Calculated properties

* Ga2SbPSe6, isolated sheet: revPBE calculated electronic band gap 0.82 eV